DFT results

Task: estimate the r2SCAN result for Ni2YLa2 (space group P4/mbm).
Answer: mean atoms-in-molecules (AIM) basin volume for La 24.8 Å^3, mean atoms-in-molecules (AIM) basin volume for Y 23.3 Å^3 and mean atoms-in-molecules (AIM) basin volume for Ni 23.5 Å^3

Task: estimate the r2SCAN result for Rh2Zr6Sc (space group C2/m).
Answer: interband ε_2 at 0.5 eV 93, interband ε_2 at 0.75 eV 62, interband ε_2 at 1 eV 44, interband ε_2 at 1.25 eV 36, interband ε_2 at 1.5 eV 29 and interband ε_2 at 2 eV 23

Task: estimate the r2SCAN result for Rh2MgY (space group P4/mmm).
Answer: volume 17.3 Å^3/atom

Q: What does HSE06 give for AlCuAg2F6 (space group C2/m)?
A: The calculated smallest direct gap is 3.07 eV and the calculated E_gap with SO coupling is 3.01 eV.

Task: estimate the r2SCAN result for Zn6AuPd (space group C2/m).
Answer: electric field gradient V_zz at Pd -2.81 ×10²¹ V/m², electric field gradient asymmetry η at the palladium nucleus 0.60, size of the Pd NMR quadrupolar coupling C_Q 44.8 MHz and highest-frequency Pd NQR line 12.7 MHz

Q: What does r2SCAN with spin–orbit coupling give for C4H6ON2S2 (space group P-1)?
A: The spin splitting ΔE_VB is 0.00 meV, the spin-splitting parameter α of the valence band is 0.00 eV Å, the SOC-induced conduction-band spin splitting is 0.00 meV and the spin-splitting coefficient α for conduction electrons is 0.00 eV Å.

Q: What does r2SCAN+U give for SnCr2K2O6 (space group C2/m)?
A: The minimum Cr–O interatomic distance is 2.02 angstrom, the minimum Sn–O interatomic distance is 2.07 angstrom and the minimum K–O interatomic distance is 2.66 angstrom.

Task: estimate the r2SCAN result for Ti3Fe2Ni (space group P4/mmm).
Answer: mean sphere-integrated spin moment per Fe atom 1.59 Bohr magnetons

Task: estimate the r2SCAN+U result for MoCd2LiF8 (space group Cmmm).
Answer: spontaneous magnetization 0.21 T

Task: estimate the r2SCAN result for Sc3Ni2CuAl3 (space group P-62m).
Answer: interband ε_2 at 3 eV 14 and interband ε_2 at 5 eV 8.2

Q: What does r2SCAN+rVV10 give for ordered Sn1.5Ge0.5S3 (space group P2_1/m)?
A: The calculated band gap is 0.62 eV.

Task: estimate the r2SCAN result for PtNi2Mg8 (space group C2/m).
Answer: ratio of absorption cross-section to particle volume for a small sphere suspended in water at wavelengths of 400 to 700 nm 15 μm²/μm³ and ratio of absorption cross-section to particle volume for a small sphere suspended in water at wavelengths of 700 to 1350 nm 4.3 μm²/μm³